Relaxed structures from a DFT study of As on N's site at the threading screw (c-type) dislocation in AlN (P63mc)

They can include metastable forms and reference structures, such as a clean host or a free molecule. Learned potentials proposed many of the starting structures, and made any amorphous part.

The defect in the dipole's cell (Al336AsN335, charge -1, net moment 1 μB), relaxed in r2SCAN:
672
Lattice="17.0646 -18.8737 2.4891 20.2065 18.8737 -2.4891 0 0 9.9566" pbc="T T T"
N 26.644 11.679 -1.407
N 17.389 11.665 -1.306
N 15.855 14.32 -1.27
N 20.469 11.689 -1.189
N 23.558 11.696 -1.223
N 18.924 14.399 -1.066
Al 14.233 9.88 -1.008
N 22.017 14.402 -1.023
Al 26.672 9.881 -0.871
Al 15.8 7.215 -0.829
Al 25.108 7.2 -0.761
Al 17.358 9.873 -0.754
Al 15.808 12.529 -0.791
N 20.459 17.105 -0.76
Al 18.898 7.182 -0.655
Al 23.562 9.891 -0.687
Al 25.125 12.579 -0.658
Al 17.337 4.495 -0.581
Al 23.555 4.498 -0.555
Al 22.003 7.19 -0.633
Al 20.458 9.883 -0.647
Al 18.911 12.577 -0.598
Al 22.017 12.583 -0.555
Al 20.442 4.493 -0.492
Al 17.353 15.26 -0.466
Al 20.466 15.274 -0.357
N 34.356 1.806 -0.212
N 4.921 4.51 -0.087
Al 14.089 -0.939 0.137
Al 1.81 0.886 0.119
Al 4.914 0.885 0.123
N 31.107 1.805 0.145
N 7.993 4.615 0.124
Al 26.519 -0.912 0.165
Al 35.958 0.881 0.171
N 9.367 2.07 0.198
N 32.832 4.505 0.23
Al 7.975 0.927 0.285
Al 32.767 0.895 0.325
N 9.599 7.224 0.41
Al 25.059 -3.588 0.501
Al 6.468 3.596 0.507
N 11.048 -4.505 0.598
Al 29.644 -1.433 0.592
N 11.166 4.524 0.582
N 11.16 9.915 0.559
N 29.765 -4.52 0.726
Al 11.077 1.327 0.652
N 29.703 4.527 0.668
Al 12.659 -3.536 0.795
Al 7.987 6.351 0.82
N 12.712 7.216 0.758
Al 26.594 -6.347 0.91
Al 28.064 -3.765 0.923
Al 31.302 3.562 0.928
Al 9.481 3.753 0.903
N 28.184 7.204 0.872
N 14.26 9.907 0.892
N 12.867 1.933 0.987
N 26.633 9.881 1.029
N 7.967 -4.503 1.079
N 31.429 -1.944 1.14
N 14.274 4.546 1.069
N 26.572 4.55 1.077
N 15.815 7.209 1.07
N 25.064 7.212 1.134
N 17.368 9.889 1.143
N 15.829 12.58 1.102
Al 11.132 -6.283 1.177
N 28.087 1.898 1.152
Al 11.121 6.31 1.167
N 18.897 7.179 1.244
N 23.538 9.904 1.212
N 25.096 12.596 1.244
Al 9.576 -8.99 1.322
Al 29.739 -6.305 1.308
N 17.338 4.471 1.318
N 23.515 4.496 1.345
Al 29.779 6.3 1.281
N 21.983 7.192 1.267
Al 12.675 9.002 1.327
N 20.452 9.894 1.253
N 18.919 12.599 1.3
N 22.005 12.603 1.344
N 4.904 -4.478 1.371
N 9.447 -1.79 1.378
N 20.429 4.475 1.408
N 17.385 15.299 1.427
N 15.764 1.741 1.528
N 25.033 1.814 1.5
Al 12.686 3.654 1.523
Al 28.161 3.713 1.533
Al 28.224 8.991 1.467
Al 14.231 11.693 1.498
N 20.469 15.302 1.541
Al 8.017 -6.307 1.567
Al 9.544 -3.646 1.569
N 6.407 -1.776 1.561
N 18.867 1.766 1.632
N 21.966 1.777 1.635
Al 14.232 6.332 1.562
Al 26.642 6.336 1.622
Al 15.789 8.999 1.627
Al 31.336 -3.662 1.665
N 3.352 -1.768 1.699
N 34.401 -1.761 1.689
Al 25.101 8.998 1.717
Al 26.659 11.654 1.679
Al 17.329 6.288 1.799
Al 23.542 6.306 1.84
Al 18.899 8.979 1.802
Al 22.002 8.991 1.834
Al 17.36 11.67 1.771
Al 15.815 14.35 1.784
Al 6.473 -3.609 1.944
N 17.29 -0.936 1.949
N 20.398 -0.924 1.941
Al 29.498 1.042 1.893
Al 15.759 3.594 1.879
Al 25.083 3.639 1.912
Al 20.439 6.289 1.896
Al 20.46 11.681 1.888
Al 23.562 11.687 1.856
N 23.469 -0.918 1.956
N 26.418 -0.865 2.017
N 1.802 0.925 2.02
N 4.913 0.93 2.029
Al 18.87 3.596 2.044
Al 18.915 14.372 2.013
Al 3.369 -3.599 2.103
N 14.087 -1.001 2.053
N 29.332 -0.657 2.113
Al 10.642 -0.599 2.148
Al 14.136 0.92 2.129
N 35.951 0.928 2.064
Al 26.556 0.966 2.126
Al 21.979 3.605 2.054
Al 22.02 14.377 2.055
N 18.866 -3.617 2.231
N 7.987 0.939 2.155
N 32.757 0.955 2.232
N 21.979 -3.613 2.251
Al 32.748 -0.965 2.301
Al 7.873 -0.899 2.259
Al 17.3 0.904 2.296
Al 20.413 0.91 2.328
Al 23.514 0.924 2.299
Al 20.466 17.068 2.311
N 15.744 -14.381 2.448
N 18.871 -14.378 2.352
N 20.429 -6.297 2.427
N 15.75 -3.631 2.354
N 25.087 -3.601 2.405
Al 1.808 -0.909 2.408
Al 4.898 -0.911 2.373
Al 35.961 -0.912 2.411
N 6.477 3.623 2.411
N 17.316 -11.693 2.525
N 20.428 -11.679 2.496
N 18.875 -8.993 2.519
N 17.319 -6.307 2.477
N 23.546 -6.293 2.531
N 23.526 -11.638 2.618
N 15.768 -9.008 2.631
N 21.982 -8.973 2.556
Al 18.848 -1.784 2.629
Al 21.939 -1.779 2.64
N 11.085 1.116 2.629
N 14.202 -11.683 2.702
N 25.105 -8.974 2.745
N 14.21 -6.346 2.677
N 12.634 -3.698 2.695
Al 15.727 -1.776 2.683
Al 24.984 -1.762 2.725
Al 28 -1.649 2.672
Al 3.363 1.783 2.702
N 8.023 6.344 2.718
N 26.66 -6.276 2.811
N 28.17 -3.527 2.813
Al 6.462 1.783 2.802
Al 34.393 1.757 2.824
N 9.555 3.724 2.77
N 31.309 3.699 2.82
Al 17.321 -15.297 2.9
Al 20.429 -15.294 2.878
N 12.647 -8.997 2.886
Al 17.32 -4.483 2.942
Al 20.42 -4.478 2.891
Al 18.879 -12.599 3.047
N 11.082 -11.676 3
Al 23.526 -4.473 2.981
Al 4.913 4.485 2.988
Al 14.209 -15.3 3.073
Al 15.775 -12.601 3.149
Al 21.976 -12.585 3.095
Al 17.334 -9.902 3.147
Al 20.429 -9.886 3.112
Al 18.879 -7.186 3.062
Al 21.976 -7.172 3.093
N 11.089 -6.314 3.077
Al 9.532 1.888 3.13
N 11.158 6.302 3.068
Al 23.519 -9.861 3.231
N 9.538 -8.99 3.221
Al 15.789 -7.208 3.185
N 29.781 -6.231 3.208
Al 14.236 -4.539 3.152
Al 12.695 -1.956 3.242
Al 7.977 4.538 3.243
N 29.738 6.303 3.181
N 12.715 8.982 3.228
Al 14.232 -9.895 3.329
Al 25.078 -7.174 3.283
Al 26.624 -4.454 3.277
Al 32.901 4.535 3.281
Al 12.672 -12.586 3.393
N 9.432 -3.763 3.425
Al 31.392 1.962 3.406
N 12.681 3.558 3.418
N 28.048 3.783 3.408
N 28.195 8.996 3.367
N 14.297 11.654 3.396
Al 26.637 -9.865 3.485
Al 12.683 -7.205 3.473
N 7.958 -6.336 3.468
N 14.254 6.282 3.455
N 26.597 6.359 3.522
Al 9.566 7.202 3.48
N 15.821 8.971 3.525
Al 11.127 -9.893 3.627
Al 28.195 -7.163 3.607
N 31.387 -3.541 3.577
N 25.081 9.01 3.616
Al 11.127 9.889 3.637
N 26.646 11.677 3.58
Al 11.112 -4.526 3.672
N 10.961 -1.353 3.728
N 29.621 1.485 3.67
Al 11.088 4.513 3.679
Al 29.75 4.498 3.741
N 17.351 6.264 3.698
N 23.528 6.293 3.743
N 18.917 8.968 3.701
N 22.002 8.988 3.735
N 17.397 11.662 3.665
N 15.894 14.346 3.673
Al 9.574 -7.207 3.845
Al 29.743 -4.426 3.806
N 15.787 3.557 3.77
N 25.05 3.611 3.823
N 20.445 6.272 3.796
Al 12.667 7.192 3.847
N 20.474 11.687 3.789
N 23.559 11.704 3.756
N 6.438 -3.581 3.854
N 18.882 3.569 3.943
Al 28.217 7.207 3.942
N 18.946 14.387 3.914
N 3.351 -3.572 4.002
N 14.14 0.847 4.035
N 26.515 0.937 3.991
N 21.972 3.577 3.954
Al 14.241 9.866 3.974
N 22.031 14.404 3.956
N 7.896 -0.867 4.103
Al 12.428 1.744 4.116
Al 27.958 2.074 4.15
Al 14.199 4.487 4.119
Al 15.78 7.182 4.148
Al 26.668 9.883 4.112
Al 7.976 -4.6 4.207
Al 9.305 -2.051 4.175
N 32.836 -0.873 4.226
N 17.306 0.872 4.189
N 20.417 0.878 4.227
N 23.506 0.887 4.202
Al 26.59 4.615 4.206
Al 25.082 7.233 4.222
Al 17.354 9.865 4.221
Al 15.826 12.538 4.17
N 20.503 17.104 4.212
N 1.807 -0.877 4.306
N 4.888 -0.879 4.273
N 35.981 -0.873 4.302
Al 18.885 7.178 4.321
Al 21.989 7.198 4.347
Al 20.453 9.883 4.331
Al 23.555 9.903 4.293
Al 25.13 12.586 4.32
Al 4.914 -4.501 4.449
Al 17.307 4.484 4.394
Al 23.521 4.518 4.428
Al 18.919 12.569 4.381
Al 22.02 12.586 4.424
N 18.89 -1.817 4.527
N 21.993 -1.811 4.54
Al 20.423 4.494 4.486
Al 17.392 15.257 4.507
Al 31.347 -1.891 4.591
N 15.815 -1.837 4.574
N 25.124 -1.791 4.624
N 3.38 1.811 4.601
Al 15.692 1.792 4.558
Al 25.044 1.854 4.622
Al 20.485 15.274 4.618
Al 6.448 -1.81 4.705
Al 34.414 -1.81 4.711
N 6.509 1.813 4.702
Al 18.85 1.802 4.704
Al 21.963 1.812 4.717
N 34.446 1.814 4.723
N 17.316 -15.264 4.8
N 20.43 -15.261 4.778
N 17.334 -4.514 4.841
N 20.447 -4.499 4.791
Al 3.36 -1.808 4.785
N 18.88 -12.58 4.947
N 23.587 -4.486 4.886
N 4.935 4.501 4.89
N 14.198 -15.265 4.968
N 15.763 -12.581 5.049
N 21.989 -12.567 4.996
N 17.331 -9.901 5.048
N 20.439 -9.882 5.013
N 18.887 -7.197 4.962
N 22.002 -7.179 4.994
N 14.272 -4.627 5.046
Al 17.34 -0.887 5.023
Al 20.429 -0.884 5.021
Al 23.526 -0.868 5.045
N 9.649 1.879 4.994
N 23.546 -9.863 5.129
N 15.791 -7.234 5.084
N 12.928 -2.098 5.064
As 28.962 -1.454 5.119
Al 26.594 -0.733 5.058
Al 1.827 0.885 5.097
Al 4.938 0.882 5.107
Al 36.003 0.882 5.143
N 8.04 4.537 5.132
Al 17.315 -17.094 5.209
N 14.214 -9.884 5.228
N 25.12 -7.184 5.179
N 26.741 -4.486 5.183
Al 14.305 -0.936 5.159
Al 8.105 0.912 5.226
N 31.522 1.995 5.24
N 32.891 4.578 5.184
N 12.658 -12.541 5.286
Al 18.886 -3.58 5.31
Al 21.995 -3.577 5.327
Al 32.955 0.902 5.346
Al 18.878 -14.397 5.429
N 26.67 -9.873 5.383
N 12.653 -7.214 5.375
Al 15.789 -3.596 5.423
N 9.605 7.204 5.379
Al 15.774 -14.401 5.525
N 11.094 -9.89 5.527
N 28.249 -7.193 5.506
Al 20.434 -6.275 5.506
Al 25.123 -3.562 5.498
Al 6.479 3.58 5.498
N 11.157 9.88 5.535
Al 17.334 -11.7 5.603
Al 20.429 -11.687 5.573
Al 18.884 -8.987 5.596
Al 21.978 -8.969 5.636
Al 17.339 -6.288 5.552
Al 23.541 -6.269 5.612
N 11.101 -4.518 5.563
Al 11.222 -1.46 5.566
Al 29.778 1.348 5.634
N 11.172 4.518 5.571
N 29.737 4.495 5.647
Al 23.514 -11.662 5.703
Al 15.797 -9.005 5.712
N 9.545 -7.201 5.745
N 29.897 -4.553 5.715
N 12.708 7.195 5.744
Al 14.239 -11.677 5.778
Al 25.083 -8.978 5.82
Al 14.269 -6.349 5.773
Al 12.803 -3.766 5.823
Al 9.567 3.56 5.825
Al 8.013 6.303 5.792
N 28.189 7.208 5.843
Al 26.647 -6.294 5.874
N 14.271 9.869 5.872
Al 12.682 -8.996 5.966
Al 28.28 -3.713 6.017
N 9.412 -1.948 5.994
N 28.003 1.936 5.984
Al 31.416 3.7 5.964
N 14.277 4.498 6.001
N 15.816 7.185 6.044
N 26.648 9.904 6.011
Al 11.126 -11.682 6.086
Al 11.137 -6.297 6.149
N 7.984 -4.544 6.109
N 12.704 1.772 6.092
N 26.602 4.553 6.107
N 25.075 7.217 6.121
N 17.38 9.861 6.119
N 15.866 12.512 6.068
Al 11.115 6.289 6.16
Al 29.779 6.296 6.241
N 18.905 7.171 6.221
N 21.993 7.186 6.248
N 20.46 9.889 6.232
N 23.546 9.908 6.192
N 25.111 12.61 6.219
Al 9.579 -8.989 6.298
Al 29.778 -6.331 6.297
N 4.917 -4.466 6.349
N 17.343 4.472 6.296
N 23.533 4.478 6.328
Al 12.677 8.981 6.306
N 18.93 12.588 6.283
N 22.016 12.604 6.324
Al 12.686 3.62 6.438
N 20.44 4.47 6.387
Al 28.233 8.998 6.444
N 17.397 15.285 6.415
Al 9.568 -3.648 6.546
N 31.583 -1.814 6.491
N 25.1 1.748 6.526
N 15.804 1.771 6.463
Al 28.188 3.656 6.542
Al 14.232 6.295 6.519
Al 14.254 11.648 6.474
N 20.484 15.302 6.518
Al 8.025 -6.333 6.571
N 34.531 -1.781 6.614
N 6.508 -1.746 6.602
N 18.886 1.767 6.606
N 21.99 1.767 6.618
Al 26.656 6.342 6.616
Al 15.796 8.975 6.602
Al 31.403 -3.682 6.695
N 3.388 -1.765 6.685
Al 25.113 9.008 6.697
Al 26.687 11.691 6.655
Al 17.335 6.285 6.777
Al 23.554 6.298 6.82
Al 18.91 8.967 6.781
Al 22.011 8.988 6.813
Al 17.382 11.634 6.751
Al 23.576 11.693 6.834
Al 15.88 14.247 6.793
Al 6.495 -3.6 6.927
N 17.348 -0.936 6.927
N 20.44 -0.927 6.92
N 23.548 -0.937 6.936
Al 15.768 3.601 6.858
Al 25.107 3.607 6.894
Al 20.447 6.284 6.875
Al 20.472 11.677 6.868
N 14.323 -0.951 7.02
N 26.712 -0.988 7.002
Al 11.495 0.831 7.03
N 1.829 0.927 6.999
N 4.947 0.934 7.003
N 35.996 0.929 7.05
Al 18.879 3.595 7.02
Al 21.992 3.597 7.036
Al 18.934 14.365 6.991
Al 22.035 14.379 7.033
N 17.333 -17.062 7.109
Al 3.384 -3.596 7.086
Al 14.316 0.881 7.126
Al 26.727 0.931 7.139
N 8.138 0.961 7.146
N 18.885 -3.617 7.211
N 21.997 -3.618 7.225
Al 8.174 -0.96 7.215
Al 30.24 -0.733 7.179
N 32.939 0.923 7.218
N 18.882 -14.377 7.33
N 15.777 -3.629 7.329
Al 4.959 -0.907 7.348
N 11.364 -0.891 7.262
Al 33.072 -0.909 7.348
Al 17.331 0.906 7.268
Al 20.432 0.907 7.307
Al 23.548 0.907 7.285
Al 20.494 17.066 7.298
N 15.766 -14.371 7.425
N 20.436 -6.3 7.405
N 25.122 -3.633 7.387
Al 1.844 -0.907 7.388
Al 36.036 -0.911 7.396
N 6.493 3.617 7.395
N 17.324 -11.688 7.503
N 20.435 -11.683 7.475
N 18.879 -8.994 7.497
N 21.987 -8.984 7.535
N 17.327 -6.308 7.453
N 23.55 -6.302 7.511
N 29.881 1.005 7.498
N 23.54 -11.668 7.599
N 15.774 -8.997 7.612
Al 18.883 -1.785 7.611
Al 21.982 -1.785 7.617
N 14.219 -11.657 7.678
N 25.101 -9 7.716
N 14.223 -6.327 7.672
N 12.692 -3.686 7.676
Al 15.806 -1.787 7.703
Al 25.101 -1.772 7.683
Al 3.388 1.782 7.678
Al 6.515 1.763 7.746
N 9.59 3.711 7.722
N 8.031 6.349 7.685
N 26.655 -6.35 7.763
Al 34.452 1.781 7.841
N 31.333 3.659 7.844
Al 17.334 -15.295 7.878
Al 20.439 -15.296 7.856
N 12.648 -8.982 7.866
Al 17.334 -4.487 7.917
Al 20.432 -4.481 7.869
N 28.236 -3.779 7.855
Al 12.739 -1.819 7.944
Al 14.233 -15.289 8.035
Al 18.884 -12.598 8.026
N 11.092 -11.668 7.987
Al 18.883 -7.188 8.04
Al 23.534 -4.479 7.961
Al 4.923 4.478 7.97
Al 15.783 -12.592 8.125
Al 21.982 -12.595 8.075
Al 17.337 -9.898 8.127
Al 20.431 -9.89 8.091
Al 21.978 -7.18 8.072
N 11.089 -6.264 8.05
N 11.16 6.309 8.059
N 29.739 6.285 8.142
Al 23.522 -9.885 8.207
N 9.543 -8.968 8.2
Al 15.796 -7.2 8.171
N 29.798 -6.339 8.194
Al 14.258 -4.512 8.174
Al 31.335 1.818 8.169
Al 7.999 4.548 8.182
N 12.712 8.99 8.205
Al 14.237 -9.877 8.309
Al 25.069 -7.209 8.256
Al 26.6 -4.562 8.257
Al 28.183 -1.991 8.262
Al 9.519 1.981 8.315
N 12.828 3.74 8.318
Al 32.913 4.508 8.295
N 28.197 8.983 8.343
Al 12.701 -12.55 8.377
Al 12.681 -7.183 8.447
N 28.192 3.555 8.442
N 14.291 6.334 8.421
N 14.27 11.672 8.375
Al 26.632 -9.889 8.461
N 8.005 -6.264 8.465
N 31.462 -3.803 8.54
N 9.576 -3.467 8.461
N 26.64 6.295 8.508
Al 9.567 7.2 8.464
N 15.825 8.994 8.503
Al 11.128 -9.881 8.607
Al 28.187 -7.209 8.588
Al 11.147 4.505 8.637
N 25.094 8.989 8.594
Al 11.122 9.885 8.615
Al 11.169 -4.463 8.658
N 11.265 1.441 8.673
Al 29.796 4.501 8.73
N 17.362 6.276 8.68
N 23.545 6.276 8.718
N 18.921 8.971 8.682
N 22.007 8.983 8.712
Al 9.591 -7.181 8.836
Al 29.787 -4.566 8.795
N 6.466 -3.557 8.818
N 29.924 -1.44 8.76
N 15.816 3.574 8.768
N 25.087 3.568 8.784
N 20.455 6.271 8.775
Al 12.679 7.203 8.815
N 18.902 3.57 8.92
N 21.993 3.572 8.933
Al 28.229 7.194 8.929
N 3.371 -3.569 8.984
N 26.702 0.84 9.045
N 14.319 0.862 8.981
N 8.128 -0.856 9.143
Al 12.925 2.052 9.126
Al 14.276 4.587 9.124
Al 8.066 -4.469 9.152
N 4.945 -0.87 9.239
N 32.991 -0.882 9.195
N 17.353 0.871 9.167
N 20.44 0.877 9.206
N 23.546 0.874 9.177
Al 28.325 1.811 9.207
Al 26.662 4.512 9.152
Al 31.599 -2.08 9.263
N 1.832 -0.877 9.286
N 36.014 -0.88 9.296
Al 4.946 -4.489 9.427
Al 9.774 -1.726 9.445
N 18.852 -1.815 9.51
N 21.954 -1.817 9.513
Al 6.546 -1.795 9.618
N 15.72 -1.817 9.606
N 25.022 -1.834 9.571
N 3.36 1.812 9.578
N 6.457 1.826 9.645
Al 15.787 1.796 9.587
Al 25.133 1.812 9.563
Al 18.882 1.804 9.688
Al 21.994 1.807 9.691
N 17.327 -15.261 9.779
N 20.44 -15.261 9.756
N 17.303 -4.506 9.82
N 20.421 -4.501 9.769
N 12.541 -1.9 9.801
Al 3.399 -1.802 9.755
Al 34.471 -1.819 9.753
N 14.215 -15.26 9.939
N 18.879 -12.577 9.926
N 18.872 -7.194 9.942
N 23.532 -4.508 9.86
N 15.765 -12.576 10.026
N 21.989 -12.575 9.976
N 17.322 -9.892 10.027
N 20.432 -9.884 9.992
N 21.983 -7.188 9.971
Al 17.292 -0.884 10.011
Al 20.403 -0.885 9.998
Al 23.489 -0.881 10.012
N 23.534 -9.876 10.105
N 15.763 -7.206 10.068
N 26.583 -4.627 10.14
N 14.183 -4.528 10.066
N 27.9 -2.097 10.104
Al 17.342 -17.09 10.191
N 14.206 -9.882 10.208
N 25.083 -7.228 10.156
N 12.66 -12.562 10.277
N 12.634 -7.202 10.345
Al 18.863 -3.579 10.288
Al 21.965 -3.579 10.305
Al 18.886 -14.395 10.408
N 26.663 -9.881 10.363
Al 15.757 -3.583 10.416
Al 15.783 -14.393 10.501
N 11.092 -9.891 10.505
N 28.217 -7.205 10.492
Al 17.325 -6.281 10.534
Al 20.422 -6.276 10.484
Al 17.333 -11.694 10.581
Al 20.429 -11.689 10.552
Al 18.878 -8.985 10.575
Al 21.971 -8.975 10.612
Al 23.522 -6.282 10.586
Al 23.515 -11.668 10.676
Al 15.784 -8.99 10.691
N 9.541 -7.198 10.732
Al 14.226 -6.297 10.743
Al 14.238 -11.679 10.76
Al 25.068 -8.999 10.8
Al 12.677 -8.987 10.943
Al 11.125 -11.686 11.057
N 17.304 -17.065 12.092
